r2SCAN-D4//ωB97X-D3(BJ) gives the gas-phase dissociation Cu(NMe2)2 → Cu(NMe2) + NMe2 (remark: not checked against measurements) a BDE(0 K) of 3.01 eV.